Simulation summary

According to r²SCAN+rVV10, the reaction BCl* → B* + Cl* (decomposition of an adsorbed fragment; the group's Cl moves to a surface Ge atom that is bonded to its site) bridging neighbouring atoms of two dimers in one row (Ge and Ge) on otherwise clean Ge(001)-2×1 (2.56 nm² cell) (remark: the reference surface relaxed to a lower form; the surface rearranged as it relaxed) has a length of the new Cl-Ge bond in the product of 2.19 Å.